First-principles data

Crystal	Symmetry	Method	Result
Ga3In2P4Sb	Cm	LDA	formation energy -0.26 eV/atom
ZnHf4N2S	P-6m2	MACE-MPA-0 (machine-learned potential)	lowest optical phonon at the zone centre (negative if imaginary) 50.15 cm⁻¹
Ta3AgAu	I4mm	LDA	computed band gap 0.00 eV
Zn2CaRbKSe4	Cm	PBEsol	bulk modulus 28 GPa